Computed values

Q: What does PBE0 give for Ba8Sr7Y9Al8O39N in Pm?
A: The calculated band gap with spin-orbit coupling is 4.77 eV, the density is 5.52 g/cm³ and the energy above competing phases is 67 meV/atom.

Task: estimate the r2SCAN meta-GGA result for P1 Pd1 Rh1 in Pnma, orthorhombic.
Answer: volume 13.8 Å³ per atom